crystal & space group & case & theory & remark & substitution energy [eV] \\
\hline
rhombohedral Cd$_2$GeSiO$_6$ & R3 & $\mathrm{Ga_{Si}}$ defect, substitution level 1/4 & DFT (PBEsol) & - & 4.5 \\
cubic TaNbCoAl & F$\bar{4}$3m & $\mathrm{Mn_{Nb}}$ defect, substitution level 1/8 & DFT (PBEsol) & - & -1.6 \\
baddeleyite (zirconia) & - & $\mathrm{F_{O}}$ defect (3-fold site), substitution level 1/16 & SevenNet-l3i5 (machine-learned potential) & - & 0.4 \\
GeSiO4 & P-421m & Sb substituting for Ge, 1 in 4 & revPBE+D3(BJ) & - & 3.8 \\
monoclinic InGaPAs & Pm & $\mathrm{Ge_{As}}$ defect (site 2 of 3), substitution level 1/6 & DFT (PBE) & - & 1.1 \\
AlN & F-43m & S substituting for N, 1 in 27 & PET-OMat-S (machine-learned potential) & - & 2.0 \\
trigonal SnGeS$_4$ & P3m1 & $\mathrm{In_{Sn}}$ defect, substitution level 1/4 & DFT-LDA & doubtful: it includes the strain energy of another functional's geometry & 0.5 \\
WSiGe & Cmmm & Sb substituting for Si, 1 in 12 & PET-OMat-S (machine-learned potential) & - & 1.9 \\
hexagonal Ge$_3$Si$_3$N$_8$ & P$\bar{6}$ & $\mathrm{In_{Si}}$ defect, substitution level 1/6 & r2SCAN meta-GGA & doubtful: it includes the strain energy of another functional's geometry & 5.7 \\
D03 Cu$_3$Al & - & $\mathrm{Co_{Cu}}$ defect (next to 4 Al and 4 Cu), substitution level 1/24 & SevenNet-l3i5 (machine-learned potential) & - & 0.2 \\
cubic Sc$_4$Ir$_7$Si$_6$ & Im$\bar{3}$m & $\mathrm{Ti_{Sc}}$ defect, substitution level 1/8 & r2SCAN meta-GGA & - & 0.9 \\
cubic Ga$_4$AsP$_3$ & P$\bar{4}$3m & $\mathrm{Ge_{As}}$ defect, substitution level 1/4 & DFT (PBEsol) & - & 1.3 \\
trigonal TaWSSe$_3$ & P3m1 & $\mathrm{Bi_{S}}$ defect, substitution level 1/4 & PET-OMAD-S (machine-learned potential) & doubtful: it includes the strain energy of another functional's geometry & 2.6 \\
P-Ti$_3$AlC & - & $\mathrm{La_{Ti}}$ defect, substitution level 1/24 & DFT (PBEsol) & - & 3.4 \\
tetragonal ThSiS & I4/mmm & $\mathrm{Ge_{Si}}$ defect, substitution level 1/10 & r2SCAN meta-GGA & - & -0.3 \\
Al2ScInN4 & R3m & Hg substituting for In, 1 in 4 & PET-MAD-S 1.6 (machine-learned potential) & - & 3.5 \\
orthorhombic hafnium titanate (HfTiO$_4$) & Pmc2$_1$ & $\mathrm{Sc_{Ti}}$ defect, substitution level 1/4 & DFT (PBEsol) & - & 1.7 \\
tetragonal Sr$_2$HfSnO$_6$ & I4/m & $\mathrm{Ga_{Sn}}$ defect, substitution level 1/4 & SevenNet-l3i5+D3(BJ) (machine-learned potential) & - & 1.1 \\
rhombohedral NaLiTaNbO$_6$ & R3 & $\mathrm{Pb_{Na}}$ defect, substitution level 1/4 & DFT (PBEsol) & doubtful: it includes the strain energy of another functional's geometry & 2.9 \\
monoclinic beryllium chloride (BeCl$_2$) & C2/c & $\mathrm{Br_{Cl}}$ defect, substitution level 1/20 & rev-vdW-DF2 & doubtful: it relaxed to a cell whose proportions differ from the given one's by over 8% & 0.5 \\
orthorhombic Al$_4$As$_3$Sb & Pmm2 & $\mathrm{Bi_{Sb}}$ defect, substitution level 1/4 & DFT (PBEsol) & - & 0.6 \\
tetragonal HfCoNiSi$_2$ & I$\bar{4}$m2 & $\mathrm{Cu_{Si}}$ defect, substitution level 1/10 & r²SCAN+rVV10 & doubtful: it includes the strain energy of another functional's geometry & 2.1 \\
rhombohedral InSbSTe$_2$ & R3m & $\mathrm{Bi_{Te}}$ defect (6-fold site), substitution level 1/14 & MACE-MPA-0 (machine-learned potential) & doubtful: it includes the strain energy of another functional's geometry & 1.0 \\
hexagonal Ti$_2$InC & P6$_3$/mmc & $\mathrm{Cd_{In}}$ defect, substitution level 1/8 & PET-OMat-S (machine-learned potential) & - & 0.5 \\